Simulation summary

boron nitride in Fmm2, (010)-plane biaxial strain: +0.5% | rev-vdW-DF2 | distance from N to its farthest first-shell neighbor 1.458 angstrom | perpendicular strain ε_⊥ along the (010) normal 0.036 %